Computed values

zinc-blende GaAs (F-43m), Mn on Ga's site, charge -1, spin 5/2, about Td symmetry, nucleus: As with 3 Ga at 2.42 Å and 1 Mn at 2.51 Å, 2.51 Å from the atom with the most spin, mean of 4 alike by r2SCAN on HSE06 geometries (remark: the isotropic part lacks core polarization; in a test radical the isotropic part was over 25% off the all-electron value) -> isotropic ⁷⁵As hyperfine coupling a 7.54 MHz, axial ⁷⁵As hyperfine coupling b (A∥ = a + 2b) -0.61 MHz